Task: estimate the SOGGA result for a (11-20) film of Ti2SnN (about 8 Å thick (on the ordered crystal's own axes)).
Answer: density of states within about 0.2 eV of the Fermi level 0.646 states/eV per atom

Task: estimate the r²SCAN result for a (1 0 0)-oriented surface of Co3 Ni8 (space group C2/m, #12) (thickness t = 7.5 Å).
Answer: density of states within about 0.2 eV of the Fermi level 1.035 states/eV per atom, spin polarisation near the Fermi level -69.72 % and largest spin moment on one atom 2.102 μB